{"compound": "PtZr3P", "space_group": "Cmcm, orthorhombic", "method": "DFT-r2SCAN", "computed VBM–CBM gap [eV]": 0.00}
{"compound": "CrTlGe2Cl8", "space_group": "P-3, trigonal", "method": "r²SCAN+U+rVV10", "computed VBM–CBM gap [eV]": 2.15}